Simulation summary

formula	symmetry	theory	transverse speed of sound in a polycrystal [km/s]	elastic Debye temperature [K]
Na2In3Cl5	C2/m, #12	PBEsol	1.349	150.9
MgLu3O	Pm-3m, #221	HSE06	2.398	286.4